Computed values

TaAg [P4/nmm], (001) surface plane, film 12.1 angstroms in thickness
functional: DFT-r2SCAN
vacuum work function: 4.7 eV

HfZrAu4 [C2/m], (100) surface plane, film 13.1 angstroms in thickness
functional: DFT-PBE
vacuum work function: 4.7 eV

lutetium nickel borocarbide [I4/mmm], (100) surface plane, film 3.4 angstroms in thickness
functional: DFT-PBE
vacuum work function: 4.4 eV

Ni3S2 [R32], (0001) surface, 9.5 Å film
functional: RPBE
vacuum work function: 5.1 eV